[r2SCAN-L] NbMoAuAl5 (Pmm2): ΔEf = -0.36 eV per atom